{"formula": "Nb_2/β-Mo2N(001) (bare surface)", "xc": "PBEsol", "remark": "the same calculation in r2SCAN+rVV10 missed its lab check; reactions weren't searched for, so a lower one may exist", "energy of a form that breaks surface bonds, relative to the lowest intact form [eV]": -0.22}
{"formula": "a-In-Zn-O (cation ratio In:Zn = 5:1)", "case": "O atom (bonded to 4 In at 2.05 to 2.47 Å) (the lower in coupling of 2 such), defect-free, quenched sample 7", "xc": "LAK on r²SCAN geometries", "remark": "such values missed their lab check; a learned potential made the glass", "quadrupole coupling C_Q of ¹⁷O [MHz]": -3.10}
{"formula": "a-GaSnO_x (Ga:Sn = 1:1)", "xc": "r2SCAN", "remark": "a learned potential made the glass; this method missed its lab check", "density [g/cm³]": 5.95}
{"formula": "Ge–Si bond breaking mediated by two HF in the SiGe model compound Ge(SiH3)(OH)2-SiH3 in water", "case": "3 further explicit waters, etchant at 1 mol/L, its parts already together, direct path with no adduct", "xc": "r²SCAN-D4/SMD//B3LYP-D4", "remark": "this method missed its lab check", "Gibbs energy of the reactant complex relative to the separated reactants (25 °C) [kJ/mol]": 10.0}
{"formula": "bare Ru(0001)", "case": "surface Ru atom (bonded to 9 Ru, and to Zn of the adsorbate; 0.1 Å above the adsorbate-free surface's top heavy atom; one of 2 alike) beside intact adsorbed ZnMe2, coverage 0.99 per nm²", "xc": "r²SCAN ΔSCF on r²SCAN+rVV10 geometries", "remark": "its lab check passed, but had no case like this; at best metastable, as a reacted form is lower", "core-level Ru 3d5/2 binding energy (from the Fermi level, calibrated to one measured line) [eV]": 279.72, "core-level Ru 3d5/2 binding-energy shift (relative to the substrate's own line) [eV]": -0.28, "initial-state part of the Ru 3d5/2 shift (relative to the substrate's own line) [eV]": -0.24, "final-state (screening) part of the Ru 3d5/2 shift (relative to the substrate's own line) [eV]": -0.04}
{"formula": "clean Ag(111)", "case": "ordered monolayer of the phosphonic acid C6H2F5O3P (R-PO(OH)2 → RPO3H* + ½ H2, R = pentafluorophenyl), 3.47 molecules per nm², 2 per cell", "xc": "rev-vdW-DF2", "remark": "this kind of calculation missed its lab check; such changes were mostly too negative", "change in work function on coating [eV]": 1.09}
{"formula": "α-quartz SiO2", "sg": "P3_221", "case": "S_{O}-Mg_{Si} complex, in its lowest form at each charge", "xc": "r2SCAN", "remark": "the supercell may bias an open shell's anisotropy; not checked against measurements", "lowest principal value of the elastic dipole (positive if it expands the crystal) (charge -1, Fermi level at the valence band top) [eV]": 1.8, "middle principal value of the elastic dipole (positive if it expands the crystal) (charge -1, Fermi level at the valence band top) [eV]": 2.7, "highest principal value of the elastic dipole (positive if it expands the crystal) (charge -1, Fermi level at the valence band top) [eV]": 13.2}
{"formula": "Co (10-11) surface", "sg": "P6_3/mmc", "case": "16.9 Å slab, relaxed in the 1×1 cell, cut between atomic planes 1.56 Å apart, for the Co atom 0.29 Å below the outermost atom", "xc": "PBEsol", "outward displacement from the bulk site [Å]": -0.02, "lateral displacement from the bulk site [Å]": 0.01, "Bader charge [e]": -0.02, "shortest Co-Co distance [Å]": 2.419, "atomic magnetic moment [μB]": 1.73}
{"formula": "heavily doped GaP (F-43m) with 1.56% substitution of P by Te ([Te] = 3.9×10²⁰ cm⁻³)", "case": "periodic array of neutral dopants, at the undoped r2SCAN lattice, no spin-orbit coupling", "xc": "r2SCAN", "remark": "not checked against measurements", "Fermi level above the conduction band edge (undoped host with as many electrons in rigid bands) [eV]": 0.141, "density of states at the Fermi level (undoped host with as many electrons in rigid bands) [per eV per cm³]": 4.3e+21}
{"formula": "HfZrO4", "sg": "Pc", "case": "H_{i}-Y_{Zr} complex, net spin 1 μB at charge -1 and 0 μB at charge -2, in a metastable form at charge -1", "xc": "r2SCAN", "remark": "one charge is never the lowest (negative U); from an extrapolated curve; such barriers missed their lab check, and real ones can be far lower", "classical capture barrier from the configuration-coordinate curves (electron capture at charge -1) [eV]": 0.02}
{"formula": "OsAl", "sg": "Pm-3m", "case": "unsupported 0.64-nm-thick nanosheet with (110) faces, made, 3 atomic layers, 300 K, current along [001]", "xc": "r2SCAN", "remark": "not checked against measurements", "ballistic conductance per width [G₀/nm]": 10.1, "ballistic conductance per cross-sectional area [×10¹⁵ S/m²]": 1.23, "ratio to the bulk's ballistic conductance per area": 0.977, "ratio to the bulk's conductivity (at the same constant relaxation time)": 0.570}
{"formula": "ordinary As-As bond with an additional chlorine atom close to the interface between an Al2O3 overlayer and As-terminated In0.5Ga0.5As(001)", "case": "1.2 Å into the In0.5Ga0.5As from interface 1, the upper As-terminated (001) face of In0.5Ga0.5As against Al2O3", "xc": "HISS", "remark": "one site in one model; one charge is only metastable; includes a wider rearrangement of the stack; the same calculation in HSE06 missed its lab check", "transition level above valence band of In0.5Ga0.5As (+2/+1) [eV]": -0.10}